According to LAK, Cd4CCl4 (I4/mmm) has a conduction-band effective mass of 0.18 m_0.

At the optB88-vdW level, CrSi2 (P6_422) (under uniaxial strain of +2.4% in the [0001] direction, other dimensions fixed) shows a conduction-band effective mass of 0.87 m_0. In the lab, unstrained CrSi2 (C40, P6222) shows an electron mass of 12 m_e (density-of-states).

According to r²SCAN, CsInCl2 (Cmcm) (on the lattice of CsNaCl2) has a conduction-band effective mass of 0.70 m_0.

At the rev-vdW-DF2 level, ScAlO3 (R3m) (ε_[11-20] = -1%, uniaxial) (remark: doubtful) shows a conduction-band effective mass of 1.60 m_0.

At the GGA-PBEsol level, BaSrHfZrO6 (R-3m) (ε_[1-100] = -2%, uniaxial) shows a conduction-band effective mass of 0.47 m_0.

At the GGA-PBEsol level, Sc2In2GaN5 (R3m) (+1% biaxial strain in the (0001) plane, other dimensions held) shows a conduction-band effective mass of 0.34 m_0.

At the GGA-PBEsol level, GeCSe4 (C2/m) shows a conduction-band effective mass of 0.18 m_0.

According to GGA-PBEsol, MgZn4SSe4 (Imm2) has a conduction-band effective mass of 0.12 m_0.

According to GGA-PBE, GeSi2N4 (Pm) ((001) plane strained biaxially by +1.6%, remaining dimensions unchanged) has a conduction-band effective mass of 0.39 m_0.

According to GLLB-SC, LiC (Immm) ((001)-plane biaxial strain: +2%) (remark: doubtful) has a conduction-band effective mass of 0.80 m_0.

According to GGA-PBE, Sn2HfGeN4 (Cm) (under uniaxial strain of +2.25% in the [100] direction, other dimensions fixed) has a conduction-band effective mass of 0.53 m_0.

According to GGA-PBE, cubic perovskite KNbO3 (ε_[111] = -1.6%, uniaxial) (remark: doubtful: the result may have an error that comes from the set-up or the analysis) has a conduction-band effective mass of 0.40 m_0.

According to GGA-PBE, Ga4B3P7 (Cm) (ε_[001] = -1.5%, uniaxial) has a conduction-band effective mass of 0.35 m_0.

At the r²SCAN+rVV10 level, Zr2Sn2S7Se (P3m1) shows a conduction-band effective mass of 0.61 m_0.

At the LDA level, Ga3AlAs4 (P3m1) shows a conduction-band effective mass of 0.06 m_0.

At the LAK level, SrAl2TiO6 (R32) shows a conduction-band effective mass of 1.29 m_0.

According to revPBE, BePdF6 (R-3) ((0001)-plane biaxial strain: -2.4%) (remark: doubtful) has a conduction-band effective mass of 3.40 m_0.

According to r²SCAN, cubic PbTiO3 (remark: doubtful) has a conduction-band effective mass of 0.72 m_0.

At the GGA-PBEsol level, 6H-SiC ((0001) plane strained biaxially by +2%, remaining dimensions unchanged) (remark: doubtful: the result may have an error that comes from the set-up or the analysis) shows a conduction-band effective mass of 0.45 m_0. In experiments on unstrained SiC (6H, P63mc), the electron mass is 0.61 m_e.

At the GGA-PBE level, GeSiO4 (I41md) shows a conduction-band effective mass of 0.32 m_0.

At the rev-vdW-DF2 level, NbW2ReS8 (Pmm2) shows a conduction-band effective mass of 0.67 m_0.

At the r²SCAN level, Pb3ZrTi2O9 (Cmmm) (at 4 gigapascals) shows a conduction-band effective mass of 0.74 m_0.

According to optB88-vdW, SrO (P4/nmm) has a conduction-band effective mass of 0.37 m_0. Experimentally, SrO (Fm-3m) has an electron mass of 0.77 m_e (polaron, Hall mobility).

According to revPBE, InGaAlN3 (Cm) ((010)-plane biaxial strain: -1.2%) has a conduction-band effective mass of 0.17 m_0.